Calculated properties

[r²SCAN] fluorite-type NiSi2, at 6 GPa: lowest ω_opt(Γ) (< 0 if imaginary) = 340.3 cm^-1, λep = 0.252, electron mean free path (EMFP) at 300 K = 15.32 nm
[PBE] BV2 (P-3m1): DOS within ~0.2 eV of EF = 0.811 states/eV per atom, ⟨vF⟩ = 2.921 10⁵ m/s